Simulation summary

When Ti₂Co₄IrPt (P4/mmm, no. 123) ((1,1) superlattice) is calculated with DFT-PBEsol, the computed Eg is 0.00 eV.
We ran hybrid DFT (HSE06) on SrAgIn₂Sn (I4mm, no. 107) and found that its computed Eg is 0.00 eV.
We ran DFT (r2SCAN) on Ga4P2AsSb (I-4) and found that its computed Eg is 1.11 eV.
We ran DFT-PBEsol on ReGaSi (P4/nmm, no. 129) (remark: doubtful: the gap is so narrow that the bands may be crossed or inverted) and found that its computed Eg is 0.11 eV.
We ran rMGGAC on HfNbSeSTe2 (P3m1) (1 + 1 superlattice) and found that its computed Eg is 0.00 eV.
We ran PBE0@PBE on Cd3Zn3SeSTe4 (P1) (2 + 2 superlattice) (remark: doubtful: differences from other cells or methods may come from unequal k-meshes, smearings or other settings) and found that its computed Eg is 1.86 eV.
When NaAgCu2Zr2S6 (Amm2) (1 + 1 superlattice) is calculated with DD-PBE0, the computed Eg is 1.10 eV.
We ran hybrid DFT (HSE06) on Pd₂AgAl (P4/mmm, no. 123) and found that its computed Eg is 0.00 eV.
We ran hybrid DFT (HSE06) on CsAuSeS (P2/m) (4 + 4 superlattice) and found that its computed Eg is 1.92 eV.
We ran hybrid DFT (HSE06) on Nb2NiRu (P4/mmm) (1 + 1 superlattice) and found that its computed Eg is 0.00 eV.
We ran DFT-PBEsol on LaDyCo4B2C2 (Amm2) (1 + 1 superlattice) (remark: not the ground state) and found that its computed Eg is 0.00 eV.
We ran DFT-PBEsol on Ni₆CuAu (P2/c, no. 13) ((2,2) superlattice) and found that its computed Eg is 0.00 eV.
When MgAu₂Al (P6₃/mmc, no. 194) is calculated with rSCAN, the computed Eg is 0.00 eV.
We ran hybrid DFT (HSE06) on Ag₂Sb₂TeSe (P2₁/c, no. 14) ((2,2) superlattice) and found that its computed Eg is 0.46 eV.
When Cu3Au-type NbIr₃ is calculated with DFT (LDA), the computed Eg is 0.00 eV.
When NbSe (P6̄m2, no. 187) is calculated with WC, the computed Eg is 0.00 eV.
We ran HSE06+D3(BJ) on GeS2 (P42/nmc) and found that its computed Eg is 2.36 eV. When GeS2 (phase not stated) is measured, the band gap is 3.4 eV.
When Pd₂AgZn (P4/mmm, no. 123) is calculated with hybrid DFT (HSE06), the computed Eg is 0.00 eV.
We ran DFT (r2SCAN) on Sr₂Rh (Fm3̄m, no. 225) and found that its computed Eg is 0.00 eV.
We ran DFT (r2SCAN) on NiZnGa (P4₂/mmc, no. 131) and found that its computed Eg is 0.00 eV.
We ran DFT-PBEsol on Mn10FeCo (Cmmm) (2 + 2 superlattice) (remark: doubtful) and found that its computed Eg is 0.00 eV.
We ran HSE06+D3 on a sheet of LuOBr and found that its computed Eg is 5.16 eV.
We ran hybrid DFT (HSE06) on Ag₃Al (Pmmn, no. 59) and found that its computed Eg is 0.00 eV.
When MoWN4 (P-6m2) (1 + 1 superlattice) is calculated with hybrid DFT (HSE06), the computed Eg is 1.35 eV.
When a sheet of Ge2SeTe (two layers, turned 180°, Se over a deeper Ge) is calculated with HSEsol, the computed Eg is 0.00 eV.
When CaCdP (C2/m) is calculated with HSE12, the computed Eg is 1.65 eV.
We ran HISS on Zr₂PtCo₃Si₄ (P4̄m2, no. 115) and found that its computed Eg is 0.00 eV.
We ran HSE03 on SrFeCoP₂ (I4̄m2, no. 119) and found that its computed Eg is 0.00 eV.
We ran MS0 on Rb₂InGaAs₂H₂ (P3m1, no. 156) ((1,1) superlattice) and found that its computed Eg is 0.53 eV.
When SrCuGaN (P4/nmm, no. 129) is calculated with hybrid DFT (HSE06), the computed Eg is 0.00 eV.
We ran hybrid DFT (HSE06) on CsScCdS₃ (Cmcm, no. 63) and found that its computed Eg is 3.18 eV.
We ran DFT-PBEsol on In₂AlGaN₂As₂ (Pm, no. 6) ((1,1) superlattice) and found that its computed Eg is 0.00 eV.